Simulation summary

## ordered InAs₀.₄Sb₀.₆ in Imm2
GGA-PBEsol results
lowest q = 0 optical phonon frequency ν_opt (minus sign if imaginary): 34.35 1/cm